Computed values

With r2SCAN meta-GGA, we obtain for cubic Co-Pd compound CoPd (space group Pm-3m, cubic) a formation enthalpy of 0.07 eV/atom.
With DFT (PBE), we obtain for Ba2CoN2 (space group I4/mmm) a formation enthalpy of -0.41 eV/atom.